Ir2 Ni4 Sr3 [#12] by r2SCAN → magnitude of ms(Ni) with SOC 0.26 μB, magnitude of ms(Ir) with SOC 0.26 μB
Cs2MgU2Te6 [C2/m] by r²SCAN+rVV10 → magnitude of ms(U) with SOC 2.06 μB, net spin moment with SOC 3.83 μB per formula unit
I8 In1 Sn3 [#166] by r²SCAN+rVV10 → magnitude of ms(In) with SOC 0.24 μB
Cl6 Cs2 Fe1 Pb1 [#71] by r²SCAN+U+rVV10 → magnitude of ms(Fe) with SOC 3.59 μB
I6 Ti1 V1 [#162] by r²SCAN+U+rVV10 → magnitude of ms(V) with SOC 2.51 μB
Fe1 O6 Sb1 Sr2 [#225] by r²SCAN+U → magnitude of ms(Fe) with SOC 4.00 μB
Cs1 S5 Ta1 V1 [#2] by r²SCAN+rVV10 → magnitude of ms(V) with SOC 0.88 μB
Ac2 Mo1 O6 Y1 [#14] by r²SCAN+U → magnitude of ms(Mo) with SOC 1.75 μB
NaOsF6 [Fm-3m] by r2SCAN → magnitude of ms(Os) with SOC 1.37 μB
Fe1 Pd9 Ta2 [#123] by r2SCAN → magnitude of ms(Fe) with SOC 3.45 μB
Ta4Ni4Ir5 [I4/m] by r2SCAN → magnitude of ms(Ni) with SOC 0.31 μB, net spin moment with SOC 1.38 μB per formula unit
PaRu2Au [P4/mmm] by r2SCAN → magnitude of ms(Ru) with SOC 0.28 μB, net spin moment with SOC 0.48 μB per formula unit
CsCeTeCl2 [Cmcm] by r²SCAN+rVV10 → magnitude of ms(Ce) with SOC 1.00 μB
Ca2 Pu1 Se4 Sr1 [#10] by r²SCAN+rVV10 → magnitude of ms(Pu) with SOC 5.09 μB, net spin moment with SOC 5.80 μB per formula unit
Ge3 Pt4 Ti1 Y2 [#115] by r2SCAN → magnitude of ms(Ti) with SOC 0.16 μB, net spin moment with SOC 0.49 μB per formula unit
Y2CoNiSn4 [Pm] by r2SCAN → magnitude of ms(Co) with SOC 1.20 μB
Br6 Na2 Pu1 [#58] by r²SCAN+rVV10 → magnitude of ms(Pu) with SOC 3.81 μB, net spin moment with SOC 3.86 μB per formula unit
Mn1 O6 Sn1 W1 [#163] by r²SCAN+U → magnitude of ms(Mn) with SOC 4.33 μB
PuH₂CP₂O₆ [#12] by r2SCAN → magnitude of ms(Pu) with SOC 3.46 μB, net spin moment with SOC 3.85 μB per formula unit
Br4 Cl2 Np1 Rb2 [#12] by r²SCAN+rVV10 → magnitude of ms(Np) with SOC 2.72 μB, net spin moment with SOC 2.88 μB per formula unit
Co1 Ir9 V2 [#123] by r2SCAN → magnitude of ms(Co) with SOC 2.06 μB
Tl4Sc3NpTe8 [R-3m] by r²SCAN+rVV10 → magnitude of ms(Np) with SOC 3.64 μB
RbMnAuTe2 [Cmme] by r²SCAN+rVV10 → magnitude of ms(Mn) with SOC 4.26 μB
Cl1 Cu2 O8 Pb2 Ru1 Sr2 [#123] by r2SCAN → magnitude of ms(Cu) with SOC 0.53 μB, magnitude of ms(Ru) with SOC 1.41 μB